Task: estimate the HISS+SOC result for Rb2Ca2SbBi [No. 99].
Answer: mean atomic volume 42 A^3/atom

Q: What does LAK give for ordered Mg0.75Zn0.25O [No. 187] (biaxial ε∥ = +1.5%, (0001) plane)?
A: The mean atomic volume is 11 A^3/atom.

Task: estimate the DFT (LDA) result for GaMoO4F [No. 129].
Answer: mean atomic volume 13 A^3/atom

Task: estimate the MACE-MPA-0 (machine-learned potential) result for CsKPdO2 [No. 12].
Answer: mean atomic volume 20 A^3/atom

Q: What does PET-OMAD-S (machine-learned potential) give for Zr2SiN [No. 166]?
A: The mean atomic volume is 15 A^3/atom.

Task: estimate the mBEEF result for ordered Hf0.75Ti0.25Ir [No. 44].
Answer: mean atomic volume 16 A^3/atom

Task: estimate the HISS result for Hf6PtAl2 [No. 189] (biaxial ε∥ = -3%, (11-20) plane).
Answer: mean atomic volume 20 A^3/atom

Q: What does DFT (PBEsol) give for Hf2NbBi [No. 123]?
A: The mean atomic volume is 21 A^3/atom.

Q: What does optPBE-vdW give for Cd2HgSeTe2 [No. 5]?
A: The mean atomic volume is 31 A^3/atom.

Q: What does DFT (r2SCAN) give for NbWPd2 [No. 47]?
A: The mean atomic volume is 16 A^3/atom.

Q: What does DFT (PBEsol) give for Ta2HfNbC2 [No. 2]?
A: The mean atomic volume is 14 A^3/atom.

Q: What does DFT (r2SCAN) give for InAl3P3As [No. 38] (at 1 GPa)?
A: The mean atomic volume is 22 A^3/atom.

Task: estimate the hybrid DFT (HSE06) result for Sr2MgCrO6 [I4/m] (remark: doubtful).
Answer: mean atomic volume 11 A^3/atom

Q: What does DFT (r2SCAN) give for ordered Ge0.5Si0.5C [No. 115]?
A: The mean atomic volume is 11 A^3/atom.

Task: estimate the DFT (r2SCAN) result for RbCo2P2 [No. 139].
Answer: mean atomic volume 18 A^3/atom

Q: What does HISS give for Mn2Ge [No. 194] (remark: doubtful)?
A: The mean atomic volume is 18 A^3/atom.